Simulation summary

- NaCl-type holmium monosulfide: r2SCAN with the coupling to phonons Sommerfeld constant γ from r2SCAN 3.38 mJ/(mol K²)
- Tl2CeSe3 (#11): DFT-HSE06 calculated band gap 1.0 eV
- CaY2S4 (#62): DFT-HSE06 calculated band gap 2.4 eV
- Al2SiTe (#12): r2SCAN+rVV10 mean atomic volume 26 Å^3/atom